First-principles data

DFT (PBEsol) predicts that hcp Ru (112̄2)[11̄00] symmetric tilt grain boundary containing W (Γ = 1/0.95 atoms/nm²) (remark: the same calculation in r2SCAN missed its lab check) has a segregation energy at the preferred site with respect to the substitutional position in bulk Ru (negative = exothermic) of -0.18 eV.